## non-crystalline In–Ga–Zn oxide with [In]:[Ga]:[Zn] = 5:1:6, non-defective
HSE06 on r2SCAN geometries results
remark: such values missed their lab check; a learned potential made the glass
mean size of the quadrupole coupling C_Q of ⁶⁷Zn (highest of 4 quenched samples): 21.1 MHz
scatter (1σ) of the mean size of the quadrupole coupling C_Q of ⁶⁷Zn (over 4 quenched samples): 0.2 MHz
mean size of the quadrupole coupling C_Q of ⁷¹Ga (mean over 4 quenched samples): 18.3 MHz
mean size of the quadrupole coupling C_Q of ⁷¹Ga (lowest of 4 quenched samples): 16.5 MHz
mean size of the quadrupole coupling C_Q of ⁷¹Ga (highest of 4 quenched samples): 19.4 MHz
scatter (1σ) of the mean size of the quadrupole coupling C_Q of ⁷¹Ga (over 4 quenched samples): 1.3 MHz

## amorphous In-Ga-Zn oxide (In:Ga:Zn = 1:1:4), O atom (neighbours Zn at 1.96 Å (which has 4 O), In at 2.07 Å (5 O), In at 2.08 Å (5 O)), defect-free, quenched sample 4, 1 eV broadening, energy scale calibrated to ZnO's measured peak
LAK with a full core hole on r2SCAN geometries results
remark: such values missed their lab check; a learned potential made the glass
X-ray absorption onset E_onset at the O K edge (0.25 Mb criterion): 531.20 eV
spectral centroid E_c of the oxygen K-edge absorption in the range 528 to 548 eV: 538.01 eV
energy position of peak 1 of 4 in the O K-edge X-ray absorption near-edge structure: 532.6 eV
O K-edge NEXAFS peak energy (2nd peak out of 4): 534.8 eV
oxygen K-edge NEXAFS peak position (3rd peak out of 4): 539.5 eV
O K-edge XAS peak position (4th of 4 peaks): 544.2 eV

## Br atom transfer from adsorbed Al(CH3)2Br to the Al-terminated Al3Ta(110) surface, leaving Al(CH3)2*
optB88-vdW//rev-vdW-DF2 results
remark: the same calculation in rev-vdW-DF2 missed its lab check
energy barrier for the surface reaction from the adsorbed initial state: 0.37 eV
transition-state energy relative to the gas-phase reactant: -1.16 eV

## amorphous In-Ga-O with In:Ga = 1:5, Ga atom (bonded to 6 O; 2.38 Å from the defect) at interstitial H (charge -1; as a hydroxyl; nearest metals Ga at 2.3 Å, Ga at 2.4 Å, In at 2.6 Å, Ga at 2.8 Å and Ga at 3.0 Å)
r2SCAN results
remark: such values missed their lab check; a learned potential made the glass; metals trap two of the electrons, and in HSE06 such forms are almost never as stable as charge +1
C_Q(⁷¹Ga): 10.4 MHz
η_Q: 0.89

## amorphous Ga-Zn-O with Ga:Zn = 1:2, Zn atom (neighbours O at 1.94, 1.99, 2.02 and 2.07 Å; nearest metal Ga at 3.00 Å; 3.81 Å from the defect) at interstitial H (charge 0; as H on metal; nearest metals Zn at 1.7 Å, Zn at 1.9 Å, Ga at 2.9 Å, Zn at 3.6 Å and Ga at 3.7 Å)
LAK on r2SCAN geometries results
remark: a learned potential made the glass; the structure isn't a minimum in HSE06; this form is never the stable one in HSE06
site-projected s spin magnetisation (PAW sphere): -0.002 electrons
p-electron spin moment of the atom within its PAW sphere: 0.000 electrons
d contribution to the atomic spin moment inside the PAW sphere: 0.004 electrons

## gas-phase dissociation SnMe3(SiH3)⁻ → SnMe3 + SiH3⁻
ωB97M-V//ωB97X-D3(BJ) results
remark: not checked against measurements; the ion is at best metastable
ΔE of dissociation at 0 K: 1.16 eV

## non-crystalline In–Ga–Zn oxide with [In]:[Ga]:[Zn] = 2:1:1, In atom (bonded to 5 O and 1 H; to 6 O without the defect; 2.09 Å from the defect) at an O vacancy holding two H (charge 0; as two H on metals; the missing O was bonded to 4 In; nearest metals In at 1.9 Å, In at 2.4 Å, In at 2.6 Å, In at 3.5 Å and In at 3.6 Å)
HSE06 on r2SCAN geometries results
remark: such values missed their lab check, which had only other elements; a learned potential made the glass; includes a lasting rearrangement of the glass
QCC C_Q for In-115: -313 MHz

## rhombohedral Sb2Te3 in R-3m, Na on Sb's site
r2SCAN+rVV10 with HSE06 band edges results
remark: a further charge may be stable; this method missed its lab check
q_max (stable charge states): 0.00 e
lowest value of q among the stable charge states: -2 e

## monoclinic P21/c ZrO2 with 3.12% cation-site Zn doping and 1.56% of O sites vacant for charge compensation, +2% biaxial strain relative to the polar phase's (111) plane, lowest-energy orientation for this phase, one Zr31ZnO63 SQS cell
r2SCAN+rVV10 results
cell volume per cation: 33.96 Å3
mean biaxial stress (tension positive): -1.3 GPa

## amorphous In-Zn-O with In:Zn = 1:3, Zn atom (bonded to 4 O and 1 H; to 4 O without the defect; 1.73 Å from the defect) at interstitial H (charge -1; as H on metal; nearest metals Zn at 1.7 Å, Zn at 1.7 Å, Zn at 2.6 Å, In at 3.0 Å and Zn at 3.1 Å)
r2SCAN results
remark: such values missed their lab check; a learned potential made the glass; usually not the lowest form at this charge; includes a lasting rearrangement of the glass
QCC C_Q for Zn-67: 18.2 MHz
η_Q: 0.50

## amorphous SiO2 with 4.1 OH per nm², reaction O-H* + RuO4 → O-RuO3(OH)* at a full inhibitor layer of butylphosphonic acid (bound by BuPO3H2 + OH* → PC4H10O3* + H2O; 3.4 per nm²), less one molecule per cell,, 1.45 nm² cell
r2SCAN+rVV10 results
remark: an unconfirmed saddle; one patch of a glass that a learned potential made; the slab has a lower form
transition-state H-O distance of the reacting pairs, shorter of the two: 1.08 angstrom
max of the two reacting H-O distances at the TS: 1.40 angstrom
transition-state Ru–O distance (reacting atoms): 2.25 angstrom

## [Pd(NO3)(OH)(H2O)2] in aqueous solution, square planar, singlet, ligand bound by 1 O; ligand, in any protonation state: nitrate
ωB97M-V/SMD//B3LYP-D4 with no outer waters results
HOMO energy: -9.746 eV
E_LUMO (possibly a diffuse state): -0.145 eV
continuum solvation free energy ΔG_solv: -116.6 kJ mol⁻¹
magnitude of the dipole moment: 11.91 D

## gaseous IrCp(CO)(PF3), name: carbonyl(cyclopentadienyl)(trifluorophosphine)iridium
ωB97X-D3(BJ) results
ZPE: 2.863 eV

## gaseous Hf(MeCp)2Me(OMe)⁻, doublet, anion of: methoxo(methyl)bis(methylcyclopentadienyl)hafnium
ωB97X-D3(BJ) results
remark: more diffuse functions might bind the anion more; the ion is at best metastable
shortest distance from the central hafnium atom to a ligand carbon atom: 2.347 angstrom
longest Hf–C distance from the central atom to a ligand: 2.593 angstrom
distance between the hafnium and oxygen atoms: 2.089 angstrom
smallest C-Hf-MeCp angle: 104 degrees
largest C-Hf-MeCp angle: 107 degrees
C-Hf-O bond angle: 87 deg

## the hcp Ti(0001) / fcc Cu(111) junction, listed from the bottom up, matched at 3:4 surface cells, strained by up to 0.3%, each crystal's close-packed rows turned from the last one's by 30°
r2SCAN results
remark: this method missed its lab check; an idealized interface
work of adhesion between bottom Ti and top Cu: 3.36 J/m^2

## H-adatom-decorated vanadium-on-Mo defect in unsupported monolayer MoSe2 (2H phase)
rev-vdW-DF2 results
remark: the same atoms are lower as another defect; not checked against measurements
pairing energy for neutral defects (positive = bound): 1.25 eV

## a-InGaZnO (In:Ga:Zn = 1:3:2) with one O atom replaced by F, on the oxygen site formerly bound to gallium at 1.85 Å, indium at 2.06 and 2.12 Å and zinc at 2.47 Å, Fermi energy at the conduction band edge, with respect to ½F2 and ½O2
HISS results
remark: a learned potential made the glass; not checked against measurements; one site in one model; the ion has left its site, so it's more like an interstitial near a neutral vacancy
formation energy of the defect in the -1 charge state: 0.44 eV

## a free-standing (101) film of 6 cation layers cut from tetragonal (P42/nmc) HfO2, indexed on a 3.6 × 3.6 × 5.2 Å cell, bare, doped with 1 Ba for Hf and 1 O vacancy per 45 Å² cell, dopants in the middle layers
r2SCAN+rVV10 results
remark: not checked against measurements; includes the doped film's leaving its phase; the k-mesh can miss a band edge
ionization energy of the surface with the higher vacuum level: 6.52 eV
depth of the valence band maximum below the lower of the two surface vacuum levels: 6.40 eV
higher-vacuum-level-side electron affinity: 2.27 eV
electron affinity of the surface with the lower vacuum level: 2.16 eV
calculated E_g (counting any surface states): 4.25 eV

## aqueous cleavage of the Si-Cl bond of Si(OSiH3)3-Cl (a cluster model of SiO2 with leftover Cl) by water (helped by HF), explicit solvation by 3 further H2O, 1 mol dm⁻³ etchant, by an associative mechanism
r2SCAN-D4/SMD//B3LYP-D4 results
remark: this method missed its lab check
effective activation Gibbs energy at 25 °C (maximum rise above the lowest preceding minimum, reactants included): 56.9 kJ mol⁻¹
common logarithm of the transition-state theory (TST) rate per bond per second in 1 molar etchant at 25 °C: 2.8

## wurtzite AlN with Be on 6.25% of the cation sites and compensating vacancies on 2.08% of the N sites, stress-free, one quasi-random Al45Be3N47 cell
LDA results
piezoelectrically stiffened longitudinal sound velocity along the c axis: 10.76 km/s

## the gas-phase dissociative ionization e⁻ + AsH(OH) → As(OH) + H⁺ + 2 e⁻
B2GP-PLYP-D3(BJ)//ωB97X-D3(BJ) results
remark: not checked against measurements
thermochemical reaction threshold ΔE(0 K): 16.31 eV

## reaction ClNO2(g) → NO2(g) + Cl(g)
CCSD(T)//ωB97X-D3(BJ) results
remark: not checked against measurements
bond dissociation energy at 0 K: 1.40 eV

## bare C54-TiSi2(001), surface Ti atom (bonded to H and 8 Si, and to C and Al of the adsorbate; 0.1 Å above the adsorbate-free surface's top heavy atom) beside intact adsorbed AlEt3, coverage 0.64 per nm²
r2SCAN+rVV10 results
remark: the thin slab distorts; the surface is metastable, as it has a lower form
Ti–H bond length: 2.06 angstrom
d_min(Ti–Si): 2.60 angstrom
largest bond length d(Ti–Si): 2.98 angstrom
Ti–C bond length to the adsorbate: 2.46 angstrom
Ti–Al bond length to the adsorbate: 2.97 angstrom

## [Mn(NH3)(OH)(H2O)4]+ in aqueous media, total spin 5/2 in an octahedral environment
B3LYP-D4/C-PCM with no outer waters results
max. harmonic vib. freq.: 3836 cm⁻¹